Computed values

Calculations on the complex formed by Zn on the Al site and Zn on the Al site (ZnAl–ZnAl) in α-Al₂O₃ (charge 0, spin 1, about Ci symmetry, nucleus: O with 3 Al at 1.85 to 1.93 Å and 1 Zn at 2.10 Å, 2.51 Å from the atom with the most spin, mean of 2 alike) with PBEsol on HSE06 geometries (remark: HSE06, which gave the structure, may spread the hole too far) yield an isotropic ¹⁷O hyperfine constant A_iso of -5.96 MHz, an axial component of the ¹⁷O hyperfine tensor, (A∥ − A_iso)/2 of -5.93 MHz, an electric quadrupole interaction constant eQV_zz/h of O-17 of 2.30 MHz and a local spin population from Voronoi analysis of 0.098 electrons.
Calculations on substitutional Re on the Ni site in amorphous Ni₅₀Ta₅₀ (mean value over the sites sampled) with RPBE on r²SCAN geometries (remark: not checked against measurements; a learned potential made the glass; only 2 sites gave a value; sites were chosen for an easy hop of the host's atom) yield a binding energy with an adjacent nickel vacancy, positive when binding is favorable of 0.22 eV and an activation barrier for a jump into an adjacent vacant Ni site of 1.33 eV.